{"formula": "ordered CsCl0.25I0.75", "sg": "Cmmm", "case": "neutral Cl interstitial, 32-atom host supercell", "xc": "r2SCAN meta-GGA", "maximum host-atom displacement Δr_max [Å]": 0.393}
{"formula": "Ca3Pt3Ni2PdGe6", "sg": "F222", "xc": "DFT (PBEsol)", "bulk modulus K [GPa]": 103}